First-principles data

DFT-PBEsol gives HgZn4S5 (R3m) (+1% uniaxial strain along [1-100], other dimensions held) a calculated direct band gap of 0.826 eV.

DFT-PBE gives HgZnSTe (Pmm2) (-0.8% biaxial strain in the (001) plane) a lattice parameter a of 4.196 Å, a lattice parameter b of 4.298 Å, a c of 6.170 Å, a theoretical density of 6.353 g cm⁻³, a ⟨d_NN⟩ of 2.533 Å and a shortest bond length from Te to its first coordination sphere of 2.648 Å.

DFT-PBEsol gives Zn3SeTe2 (C222, #21) an E_form of -0.47 eV per atom.

PBE+D3(BJ) gives In2Ga2Se3Te (P3m1) (remark: doubtful: the gap is so narrow that the bands may be inverted) a hole effective mass (harmonic mean over directions) of 0.094 m_e.

DFT-PBE predicts that Hf2CN (P4/mmm, #123) has a theoretical density of 13.14 g cm⁻³, a ⟨d_NN⟩ of 2.295 Å, a lattice parameter a of 3.246 Å, a c of 4.592 Å and a ⟨d⟩ from the Hf site to its 6 NNs of 2.296 Å.

MACE-MPA-0 (machine-learned potential) predicts that ordered Mg0.5Zn0.5Se (P3m1, #156) (under uniaxial strain of -1% in the [1-100] direction) has a strain-induced change in total energy of 0.447 meV/atom and a uniaxial stress (tension positive) of -0.558 GPa.

DFT-r2SCAN predicts that MgVAsO6 (Cm, #8) (under uniaxial strain of +1.5% in the [001] direction) (remark: doubtful) has an electron effective mass m* of 2.90 m_e.

DFT-PBEsol gives a nanosheet of WVSSe3 (with the lattice vectors of WMoSSe3) a N(E) within ~0.2 eV of E_F of 0.665 states/eV per atom.

PBE0@PBE predicts that beryllium zinc sulfide (BeZn3S4) (P3m1, #156) ((11-20) in-plane biaxial strain of +2%) has a calculated band gap of 4.25 eV.

DFT-PBEsol gives Ti2Si3C5 (P3m1, #156) (under uniaxial strain of +1% in the [0001] direction) (remark: doubtful) an average ε_∞ of 11.86 and a directionally averaged long-wavelength refractive index of 3.444.

PBE+U predicts that cesium potassium manganese oxide (Cs2K2Mn3O6) (C2/m, #12) has a total magnetic moment per atom of 0.00 μ_B/atom.

DFT-PBEsol predicts that intermetallic IrCoAl2 (Fm-3m, #225) (ε = +2% along [111], all other strain components zero) has a ⟨d_NN⟩ of 2.536 Å, a shortest bond length from Al to its first coordination sphere of 2.535 Å and a maximum distance from Al to its first-shell neighbors of 2.593 Å.

DFT-r2SCAN gives TiSn3S8 (R-3m) (+2% uniaxial strain along [1-100]) a cell volume per atom of 23.1 A^3/atom.

SCAN gives hafnium tantalum silicide (HfTaSi) (Pnma, #62) a N(E) within ~0.4 eV of E_F of 0.470 states/eV per atom.

DFT-r2SCAN predicts that molybdenum nitride (Mo2N) (R-3m, #166) (applied [0001]–[1-100] shear of +3.38%) has a N(E) within ~0.2 eV of E_F of 0.527 states/eV per atom and a mean carrier speed at the Fermi energy of 4.205 10⁵ m/s.

DFT (LDA) gives RuFeSe4 (P2/m) a calculated band gap of 0.29 eV.